First-principles data

- GaN, As_N–Zn_Ga, charge 0, spin 1/2, about Cs symmetry, nucleus: As with 3 Ga at 2.28 to 2.29 Å and 1 Zn at 2.37 Å, part of the defect and with the most spin: DD-PBE0 on HSE06 geometries (remark: the isotropic part lacks core polarization) isotropic part of the ⁷⁵As hyperfine interaction 71.6 MHz, ⁷⁵As anisotropic hyperfine constant b (A∥ = a + 2b) 188 MHz
- hydroxylated α-cristobalite SiO2(101) with 4.9 single silanols per nm², reaction O-InEt2* + O3 → O-InEt(OOOEt)* (oxidant's insertion; following O-H* + InEt3 → O-InEt2* + C2H6; the grafted In is bonded to one O and one OH of the surface), surface supercell of 1.63 nm²: rev-vdW-DF2//r2SCAN+rVV10 (remark: not checked against measurements; an electron probably moves on adsorption; the surface has already gained unpaired spins) pre-reaction adsorption energy, negative when bound -0.72 eV
- amorphous In2O3 (a-In2O3), O atom (of those within 4 Å) whose 1s level changes most at an O vacancy (charge +2): LAK with a full core hole on r2SCAN geometries (remark: such values missed their lab check; a learned potential made the glass; some sites aren't minima in HSE06; some sites include a lasting rearrangement of the glass) mean O K-edge absorption onset over 29 sites (cross-section threshold 0.25 Mb, 1 eV broadening, calibrated to the measured ZnO peak) 531.13 eV, lower end of the range of oxygen K-edge onsets across 29 sites (defined at 0.25 Mb, 1 eV spectral broadening, energy axis calibrated with the measured ZnO peak) 530.49 eV, max E_onset of the O K edge (29 sites, σ_abs = 0.25 Mb, broadening 1 eV, aligned to exp. ZnO peak) 532.00 eV, 1σ dispersion in the onset position of the oxygen K absorption edge over 29 sites 0.38 eV, O K-edge onset for O bonded to 3 In (σ = 0.25 Mb, 1 eV broadening, calibrated to expt. ZnO peak, avg. of 17 sites) 531.05 eV, O K-edge onset for O bonded to 4 In (σ = 0.25 Mb, 1 eV broadening, calibrated to expt. ZnO peak, avg. of 11 sites) 531.21 eV
- polar orthorhombic (Pca21) Hf0.5Zr0.5O2 with Mg on 3.12% of the cation sites, compensating vacancies on 1.56% of the O sites and uncompensated vacancies on 1.56% of the O sites, stress-free, one quasi-random Zr16Hf15MgO62 cell, uniform polarization reversal with the polar and spacer layers swapping roles: r²SCAN (remark: not checked against measurements) ferroelectric switching energy barrier 53.0 meV per formula unit, energy of the switched state referenced to the as-built state, dopants staying on the same sites 21.4 meV per formula unit, P_s along c (ΔP/2) 47.5 μC/cm2
- H transfer to the surface (SiH3Cl* → SiH2Cl* + H*) on the Si-terminated CoSi2(111) slab with a preadsorbed Co layer of 5.4 atoms nm⁻², A = 1.12 nm²: harmonic transition-state theory on optB88-vdW//rev-vdW-DF2 (remark: the same calculation in rev-vdW-DF2 missed its lab check on clean surfaces' barriers; DFT didn't follow the whole path) base-10 logarithm of the per-site reverse rate constant in s⁻¹ at 300 °C and unit coverages 11.8, log10 of the fraction of gas-phase collisions with the surface that lead to reaction at 300 °C 0.0
- monoclinic HfO2 (No. 14), F_O–Sc_Hf, charge +1, spin 1/2, on the O site with 3 Hf at a mean 2.08 Å, about C1 symmetry, nucleus: Hf with 7 O at 2.04 to 2.23 Å, 2.23 Å from the atom with the most spin: DD-PBE0 on HSE06 geometries ∫(ρ↑ − ρ↓) dV over the atom's Voronoi cell -0.013 electrons
- orthorhombic TiSi (No. 62), La_Ti, chemical-potential range limited by precipitation of the pure elements or by vacancies forming spontaneously, without other compounds as competing phases: r²SCAN (remark: not checked against measurements) defect formation energy of dissolved La, Ti-rich chemical potentials, bulk La reference 3.41 eV, defect formation energy of dissolved La, Si-rich chemical potentials, bulk La reference 1.80 eV
- HBr on Si(111) terminated by one OH group per surface Si atom, coverage 0.87 per nm², reacted: split into Br (unbound) and H (on O), 1 Br-H bond opened: HSE06-D3//r2SCAN+rVV10 (remark: not checked against measurements; an idealized termination; other products may be lower) E_ads for reactive adsorption from the gas phase (negative if exothermic) -0.65 eV
- silicon oxycarbide (amorphous, 9 at% C, 0 at% H, model formula Si42C10O64), reaction Si-O + CH3OH → Si-OCH3 + H-O of one molecule with one Si-O bond, product of attack on Si bonded to 3 O and 1 C at one representative 1.66 Å bond, displacing O bonded to 2 Si at 129° to that bond: r2SCAN+rVV10 (remark: the glass is a bond-switching model) separation between the Si under attack and the departing O 2.77 Å, Si(attacked)–O(molecule) distance 1.60 Å, interatomic distance between the reacting molecule's O and the migrating H 3.27 Å, distance between the leaving O and the transferred H 0.97 Å
- bare Ta(110), Al atom (in AlCl2; bonded to 2 Cl, and to 3 Ta of the surface) of the adsorbed product of the step AlCl3 → AlCl2* + Cl*, coverage 0.81 per nm²: PBEsol ΔSCF on r2SCAN+rVV10 geometries (remark: its lab check passed, but had no case like this; its calibration, in a metal, may not carry over; the product may have lower forms) Al 2p3/2 core-level binding energy relative to E_F (calibrated against one experimental peak) 73.37 eV
- HfO2/SiO2/Si0.75Ge0.25(001) (channel strained to Si), O atom (bonded to 2 Si at 1.64 Å with an angle of 138°; 2.5 Å from the defect's centre; 0.1 Å into the Si0.75Ge0.25 from the Si0.75Ge0.25/SiO2 interface at the channel's lower face) at interstitial H (charge 0; spin moment 1 μB; 1.4 Å into the amorphous SiO2 from the Si0.75Ge0.25/SiO2 interface at the channel's lower face) in a stack: PBEsol ΔSCF on HSE06 geometries (remark: atoms' shifts narrowly missed their lab check; one small model of the interface; the alloy is an ordered stand-in; the mean of any spin-split line) change in the same atom's O 1s binding energy on introducing the defect -0.02 eV
- a-In–Ga–Zn–O with cation ratio In:Ga:Zn = 10:1:1, O atom (bonded to 3 In and 1 Zn; 3.33 Å from the defect) at interstitial H (charge -1; as H on metal; nearest metals In at 1.7 Å, Zn at 2.2 Å, Ga at 3.0 Å, In at 3.1 Å and In at 3.5 Å): LAK on r2SCAN geometries (remark: such values missed their lab check; a learned potential made the glass; usually not the lowest form at this charge; includes a lasting rearrangement of the glass) ¹⁷O quadrupole coupling C_Q (eQV_zz/h) 2.22 MHz
- amorphous gallium zinc oxide with an atomic Ga:Zn ratio of 1:1, Zn atom (bonded to 4 O; 3.76 Å from the defect) at interstitial H (charge -1; as H on metal; nearest metals Zn at 1.6 Å, Zn at 2.0 Å, Zn at 3.2 Å, Ga at 3.2 Å and Zn at 3.5 Å): r²SCAN (remark: not checked against measurements; a learned potential made the glass; usually not the lowest form at this charge; without the cell's charged background, about 0.2 eV higher per unit of positive charge; with the core hole its sign may differ) initial-state Zn 1s core-level binding energy shift relative to the Zn average in the defect-free film 0.12 eV, initial-state zinc 1s core-electron binding energy minus that of the same atom without the defect -0.05 eV
- elementary step Co(CO)(NO)* → Co(NO)* + CO* on CoAl(110) (Al/Co termination) precovered with 11.0 O per nm², A = 0.91 nm²: rev-vdW-DF2 (remark: the surface itself rearranges; the program warned about an electronic state) cobalt-oxygen distance in the activated complex (bond being broken) 2.73 Å, magnitude of the TS imaginary frequency with the slab atoms held fixed 89 1/cm, net adsorbate charge at the transition state from Bader analysis -0.49 e, zero-point vibrational energy correction to the forward reaction barrier -0.04 eV
- the reaction Al(C2H5)(Cp)* → Al(Cp)* + C2H5* on Al/Cu-terminated η2-CuAl(001) (axes b < c < a): rev-vdW-DF2 (remark: this method missed its lab check) transition-state energy relative to the adsorbed reactant 0.31 eV
- GaP, Ni_i migration, path: the lowest for long-range travel, charge 0: HSE (remark: not checked against measurements) migration barrier 0.64 eV, activation volume for migration (positive when the barrier increases with pressure) -1.1 Å3, strain derivative of the migration barrier for biaxial strain in the (001) plane (tensile positive), minimum over orientations 2 meV/%, biaxial strain sensitivity of the activation energy for migration, (001) plane, tension positive, signed maximum over orientations 17 meV/%, min. dE_m/dε over orientations (uniaxial stress ∥ [110], tensile ε > 0) -8 meV/%, highest change in migration barrier per unit tensile strain over all orientations, uniaxial stress along [110] 24 meV/%
- tetragonal MoSi2 (No. 139), Mn diffusion via vacancies, substituting for Mo, as a complex with a vacant Mo site: r²SCAN net atomic charge of Mn from Bader analysis, lowest-energy state 0.09 e, Mn magnetic moment in the lowest-energy configuration 0 μB, defect relaxation volume in the ground state -8.8 Å3, d_min(Mn-Si) in the lowest-energy configuration 2.54 Å, d_min(Mn-Mo) in the lowest-energy configuration 3.17 Å
- β-ZrF4 (-111) facet, reaction Zr* + 4 F* + 3 H2(g) → Zr vacancy + ZrH3F(g) + 3 HF(g) at a top Zr atom (originally bonded to 6 F), cell area 1.80 nm²: RPBE//r2SCAN+rVV10 (remark: r2SCAN+rVV10 missed its lab check on which materials etch) overall energy of reaction per atom etched 7.21 eV
- the gas-phase ligand exchange RhH(CO)4 + Ga(CH3)3 → Rh(CH3)(CO)4 + GaH(CH3)2: PW6B95-D3(BJ)//ωB97X-D3(BJ) (remark: not checked against measurements) enthalpy change of the reaction at 298 K 61.2 kJ mol⁻¹
- non-crystalline InGaZnO4, reaction Ga-O + H2O → Ga-OH + H-O of one molecule with one Ga-O bond, at one 1.91 Å bond picked for a low transition state, with the attacked Ga bonded to 5 O, and the leaving O to 2 Ga and 1 In at angles of 104° and 105° to the bond, with the molecule beside it, before it reacts: r2SCAN+rVV10 (remark: a learned potential made the glass; other bonds change too) partial charge of the attacked gallium from Bader analysis 1.94 e, net Bader charge on the departing O -1.29 e, AIM charge on the oxygen atom from the reactant molecule -1.34 e, Bader charge on the transferred H atom 0.64 e
- AlN(10-10) slab with a single H adsorbed on every top-layer N and a single NH2 on every top-layer Al, band of the antisymmetric N-H stretch of hydrogen-bonded NH2 bonded to Al (one mode per cell) at the reacting site before the step N-H* + N-Hf(NH2)3* → (N)2Hf(NH2)2* + NH3 (earlier: HfCl4 binds at N-H and loses Cl as HCl, then NH3 replaces the grafted group's Cl with NH2, releasing HCl (three times)), simulation cell of 0.9 nm²: GGA-PBEsol (remark: another conformer than in r2SCAN+rVV10) harmonic wavenumber 3438 1/cm
- hydroxylated (0001) slab of wurtzite ZnO (bridging OH: 5.6 nm⁻²), surface O atom (bonded to Zn, and to Sn of the adsorbate; 0.7 Å above the adsorbate-free surface's top heavy atom) beside the adsorbed product of the step O-H* + Sn(tBu)(NMe2)3 → O-Sn(tBu)(NMe2)2* + HNMe2, coverage 0.92 × 10¹⁴ cm⁻²: r2SCAN ΔSCF on r2SCAN+rVV10 geometries (remark: its lab check passed, but had no case like this; the slab has an unscreened polarization field; the product may have lower forms) relaxation contribution to the O 1s chemical shift with respect to the substrate peak -0.03 eV
- clean bixbyite Y2O3(111), ligand transfer O* + CCl4 → O-CCl3* + Cl*, which hands Cl to a top Y atom (originally bonded to 5 O), cell area 1.94 nm²: r2SCAN+rVV10 (remark: not checked against measurements; a lower path may exist; the ligand ends on another atom) activation energy E_a, referenced to the adsorbed state 0.53 eV, TS energy relative to separated reactants -0.48 eV, reverse activation barrier, E_a,rev 3.82 eV, effective activation energy E_a,eff (largest uphill climb from any state to a later one) 0.53 eV
- hexagonal La2O3 with a bare (0001) surface, surface O atom (bonded to 4 La; 0.8 Å below the adsorbate-free surface's top heavy atom; one of 2 alike) beside reacted NF3 (split into NO (with O from the slab, on La and O) and 3 × F (on La)), coverage 0.83 × 10¹⁴ cm⁻²: r2SCAN ΔSCF on r2SCAN+rVV10 geometries (remark: its lab check passed, but had no case like this; the substrate's O line converged slowly; other products may be lower; a little less sure, as it converged slowly) E_B(O 1s) − E_B(substrate O 1s) -0.01 eV, relaxation contribution to the O 1s chemical shift with respect to the substrate peak 0.18 eV